DFT results

Ni(C2H3O2)3(H2O)3⁻ (aq), octahedral, triplet, ligand bound by 3 carboxyl O; ligand, in any protonation state: acetate by B3LYP-D4/C-PCM with no outer waters => O-H bond length of the most positive H 0.969 Å, zero-point energy 594.8 kJ/mol, coordination number of Ni 6
AsO(C2O4)(OH)²⁻ ion in water solution, distorted seesaw, singlet, ligand bound by 2 carboxyl O; ligand, in any protonation state: oxalate by B3LYP-D4/C-PCM with no outer waters => O-H bond length of the most positive H 0.974 Å, zero-point energy 106.7 kJ/mol, coordination number of As 4